| formula | space group | case | method | remark | result |
|---|---|---|---|---|---|
| free pair of neutral germanium and thallium atoms | - | lowest-energy spin-unrestricted solution found | scalar-relativistic r2SCAN | - | ⟨S²⟩(R = 2.4 Å) 3.76 |
| CNH2/Mo(110) | - | - | rev-vdW-DF2 | this method missed its lab check | formation energy relative to CH4(g), NH3(g) and H2(g) 0.42 eV |
| orthorhombic NiSi | No. 62 | Ru_Si defect, chemical potentials bounded by the elemental phases or spontaneous vacancy formation, competing compounds not considered | DFT (r2SCAN) | not checked against measurements | dissolution energy of Ru from bulk Ru (Ni-rich) 1.54 eV; dissolution energy of Ru from bulk Ru (Si-rich) 2.48 eV |
| orthorhombic Hf0.5Zr0.5O2(100) film on an amorphous SiO2 substrate | - | O atom (bonded to 1 Si at 1.60 Å and 1 Zr at 2.06 Å with an angle of 103°; 2.6 Å from the defect's centre; 0.9 Å into the amorphous SiO2 from the interface) at interstitial H (charge -1; 1.1 Å into the orthorhombic Hf0.5Zr0.5O2 from the interface) in a stack | r2SCAN ΔSCF on HSE06 geometries | atoms' shifts narrowly missed their lab check; one small model of the interface; the alloy is an ordered stand-in; includes this model's interface dipole | core-level O 1s binding-energy shift (relative to the mean line inside the orthorhombic Hf0.5Zr0.5O2 without the defect) -0.62 eV |
| TiCp(NMe2)3 adsorbed on bare C54-TiSi2(001) | - | undissociated, 0.64 molecules/nm² | optB88-vdW | not checked against measurements; the thin slab distorts; the surface is metastable, as it has a lower form | energy of adsorption, negative when adsorption is favorable -1.50 eV |
| gaseous HfCp(OH) | - | name: (cyclopentadienyl)(hydroxo)hafnium | ωB97M-V//ωB97X-D3(BJ) | spin-contaminated | contribution of hafnium 6s atomic orbitals to the molecular orbital that loses an electron on vertical ionization 53 %; contribution of hafnium 5d atomic orbitals to the molecular orbital that loses an electron on vertical ionization 42 %; root-mean-square (RMS) radius of the orbital from which the electron is removed in vertical ionization 1.8 angstrom |
| GaN:Sn (P6₃mc) with [Sn] = 9.2×10²⁰ cm⁻³ (2.08% of Ga sites) | - | neutral dopants in a periodic supercell, undoped r2SCAN lattice parameters, without SOC | HSE06 on r2SCAN geometries | not checked against measurements | n/ND 1; calculated bandgap of the undoped material 3.197 eV |
| 1L WSSe (Se-W-S, Se side down) on 1L MoSe2 in the AbA CbC configuration | - | site letters run upward, cations lowercase and anions uppercase, layers constrained to equal in-plane lattice constants | optB86b-vdW | not checked against measurements | Δφ (electrostatic potential in vacuum, above minus below) -675.9 mV; rigid-layer shear mode frequency 10.6 cm-1; rigid-layer compressional mode frequency 25.6 cm-1 |
| Al(CH3)ClF(a) → Al(CH3)Cl(a) + F(a) on IrAl(110)-Al/Ir | - | - | harmonic transition-state theory on RPBE//rev-vdW-DF2 | - | log10(kf/s⁻¹) at 200 °C 3.3; log10(kf/s⁻¹) at 300 °C 5.2; log10(kf/s⁻¹) at 400 °C 6.6; log10 of the reverse rate coefficient in s⁻¹ per surface site at 300 °C, for unit coverages of the reacting species 9.8; log10 of the reaction probability per gas-surface collision at 300 °C -3.1 |
| zinc-blende GaAs | F-43m | Sb on Ga's site, neutral, 1e20 defects/cm³ | r2SCAN + T-matrix and Boltzmann transport | this method missed its lab check; rough, as its electronic state depends on the k-points | mean defect-induced phonon scattering rate at 0.5 THz 1.5 ns⁻¹; mean defect-induced phonon scattering rate at 1 THz 100 ns⁻¹; mean defect-induced phonon scattering rate at 1.5 THz 120 ns⁻¹; mean defect-induced phonon scattering rate at 2 THz 100 ns⁻¹; mean defect-induced phonon scattering rate at 3 THz 57 ns⁻¹; mean defect-induced phonon scattering rate at 4 THz 13 ns⁻¹ |
| hydroxylated m-HfO2(-111) with terminal and bridging OH coverages of 2.3 and 2.3 nm⁻² | - | Cl atom (bonded to B, and to Hf of the surface; one of 2 alike) of intact adsorbed BCl3, adsorbed at a surface density of 0.76 × 10¹⁴ per cm² | PBEsol ΔSCF on r2SCAN+rVV10 geometries | not checked against measurements; a bond of the surface opens | chemical shift ΔEb of the chlorine 2p3/2 binding energy relative to chlorine bonded to boron in BCl3 vapour -2.73 eV |
| Ti3SiC2 | P63/mmc | Co migration by the vacancy mechanism, on Si's site, paired with a vacancy of Si | HSE06 on r2SCAN geometries | a hybrid on so coarse a k-mesh is unreliable in a metal | m_Co at the TS 1.64 μ_B |
| AlH2(N(CH3)3)* → AlH(N(CH3)3)* + H* on Al/Rh-terminated RhAl(110) | - | - | harmonic transition-state theory on r2SCAN+rVV10//rev-vdW-DF2 | the same calculation in rev-vdW-DF2 missed its lab check on barriers | log10(kf/s⁻¹) at 200 °C 12.6; log10(kf/s⁻¹) at 300 °C 12.7; log10(kf/s⁻¹) at 400 °C 12.8; log10 of the reverse rate coefficient in s⁻¹ per surface site at 300 °C, for unit coverages of the reacting species 10.4 |
| gas-phase reaction Al(NMe2)(OH)2 → Al(NMe2)(OH) + OH | - | - | a collision-limit estimate on ωB97M(2)//PBE0-D3(BJ) | not checked against measurements | maximum possible log10 k∞ at 200 °C, k∞ in s⁻¹ -40.9; maximum possible log10 k∞ at 300 °C, k∞ in s⁻¹ -30.6; maximum possible log10 k∞ at 400 °C, k∞ in s⁻¹ -23.4 |
| an isolated pair of neutral Te and Pb atoms | - | lowest electronic state found, relative to the separate atoms | scalar-relativistic r2SCAN | not checked against measurements | two-body interaction energy at 0.9 Å separation 590.0 eV; two-body interaction energy at 1 Å separation 374.3 eV; two-body interaction energy at 1.1 Å separation 239.3 eV |
| Pt_Si in the topmost plane of tetragonal MoSi2(112) (Si termination) | - | - | rev-vdW-DF2 | - | perpendicular height of platinum measured from the outermost atoms of the clean surface 0.06 angstrom; displacement Δr of Pt from its nominal lattice site 0.49 angstrom; shortest Pt–Si distance 2.32 angstrom; shortest Pt–Mo distance 2.69 angstrom; q_Bader(Pt) -1.01 e; maximal displacement magnitude among host atoms 0.34 angstrom |
| P21/c monoclinic phase of Hf0.5Zr0.5O2 with Mg dopants at 6.25% of cation sites and charge-neutralizing O vacancies at 3.12% of sites | - | lattice-matched to the polar phase's (001) plane under 0% biaxial strain, own minimum-energy orientation, cation disorder from a single Hf15Zr15Mg2O62 SQS | DFT (LDA) | not checked against measurements | min(apc, bpc, cpc) 5.002 angstrom; second-longest pseudocubic lattice parameter 5.167 angstrom; longest pseudocubic axis 5.235 angstrom |
| hydroxylated monoclinic ZrO2(001) surface with a bridging OH density of 7.5 nm⁻² | - | reaction O-H* + AlMe2(OiPr) → O-AlMe(OiPr)* + CH4 (first ligand exchange), slab model with a 1.07 nm² lateral cell | HSE06-D3(BJ)//r2SCAN+rVV10 | not checked against measurements | E_ads before reaction (negative = bound) -2.84 eV; reaction energy ΔE, separated reactants → separated products -2.83 eV; best-site reaction energy including product desorption, from separated reactants to separated products (best of the sites found) -4.27 eV; E(adsorbed products) − E(separated reactants), before desorption -3.05 eV; desorption energy E_des (gaseous product) 0.22 eV |
| amorphous InGaZnO4 | - | O atom (neighbours Ga at 1.85 Å (which has 4 O), Ga at 1.95 Å (5 O), Ga at 2.14 Å (6 O), In at 2.17 Å (6 O)), defect-free, quenched sample 5, 1 eV broadening, energy scale calibrated to ZnO's measured peak | r2SCAN with a full core hole | such values missed their lab check; a learned potential made the glass | oxygen K-edge XAS onset (0.25 Mb cross-section threshold) 532.96 eV; O K-edge XAS centroid (528–548 eV) 539.03 eV; X-ray absorption peak energy Ep (O K edge, 1st of 3 peaks) 534.6 eV; photon energy of O K-edge absorption peak 2 of 3 536.2 eV; oxygen K-edge NEXAFS peak position (3rd peak out of 3) 538.9 eV |
| aqueous-phase reaction of Si(CH3)3-OSi(CH3)3 with water that breaks the Si–O bond | - | 3 additional explicit water molecules, pure water, direct pathway without an adduct | ωB97M-V/SMD//B3LYP-D4 | this method missed its lab check | electronic complexation energy (reactant complex minus separated reactants) -30.1 kJ/mol; electronic energy of the transition state relative to the separated reactants (Si-O forms, Si-O breaks and 4 H transfers) 109.6 kJ/mol; electronic energy of the product complex relative to the isolated reactants -16.0 kJ/mol |
| an extra Rh atom in amorphous Ru72B28 | - | relaxed from the largest voids, mean over sites | DFT (r2SCAN) | a learned potential made the glass | Bader effective charge of Rh at its stable site, positive for electron loss -0.20 e; Bader volume of Rh at rest 13.7 Å³; Rh magnetic moment at the energy minimum 0.0 μ_B; distance from Rh to its nearest neighbor at rest 2.13 angstrom |
| Gd-doped, O-deficient tetragonal Hf0.5Zr0.5O2 (P42/nmc) with Gd on 12.5% of cation sites and compensating vacancies on 3.12% of O sites | - | lattice-matched to the polar phase's (111) plane under +2% biaxial strain, own minimum-energy orientation, cation disorder from a single Hf14Zr14Gd4O62 SQS | HSE06 on r2SCAN+rVV10 geometries | not checked against measurements; the tetragonal cell is distorted, and is tetragonal only on average; 4f levels left out | calculated band-gap energy (counting any defect levels) 5.61 eV |
| adsorbate-free Ru(0001) | - | N atom (bonded to Ru of the surface) of reacted NF3 (split into N (on Ru) and 3 × F (on Ru)), adsorbed at a surface density of 0.99 × 10¹⁴ per cm² | PBEsol ΔSCF on r2SCAN+rVV10 geometries | not checked against measurements; other products may be lower | shift in N 1s core ionisation energy (binding energy plus adsorbate-free surface work function) relative to nitrogen attached to 3 F in NF3 gas -11.88 eV |
| trigonal YOF | - | S_O defect | DD-RSH-CAM | an unsure finite-size correction; the host's gap may be too wide | trap level Et − Ev (+6/+2) 2.73 eV; trap depth Ec − Et (+6/+2) 5.80 eV |